Calculated properties

BaIrF₆ (barium hexafluoroiridate(IV)) (R3̄m), biaxial ε∥ = +1.5%, (112̄0) plane | r2SCAN meta-GGA (remark: doubtful: the cells may be in different spin or electronic states, so their differences needn't come from the stated change) | maximum site-projected spin moment 0.596 μ_B | strain energy -13.91 meV per atom | mean in-plane normal stress in the tension-positive convention 0.937 GPa